dielectric-dependent range-separated hybrid r2SCAN predicts that a complex of Mo-site vanadium and a neighboring hydrogen adatom in freestanding single-layer 2H-MoSe2 (remark: the same atoms are lower as another defect; a charge is only barely stable; such values missed their lab check) has a transition level ε(+/0) measured from the VBM of 0.11 eV, a transition level ε(+/0) measured down from the CBM of 2.33 eV and a vacuum-aligned ε(+1/0) of -5.88 eV. r2SCAN with HSE06 band edges predicts that Ag on Ti's site in rhombohedral BaTiO3 [R3m] (remark: such peaks were too low in GaN) has a luminescence peak if a centre of charge -3 captures a hole radiatively of 1.50 eV.